Q: What does DFT-r2SCAN give for a Ga atom (bonded to 5 O at 1.88 to 2.00 Å) in InGaZnO₄ in a low-density amorphous state at 5.53 g/cm³ (defect-free, quenched sample 4) (remark: such values missed their lab check; a learned potential made the glass; the sign means little, as η is near 1)?
A: The quadrupole interaction constant C_Q of the ⁷¹Ga nucleus is 6.2 MHz and the η_Q is 0.98.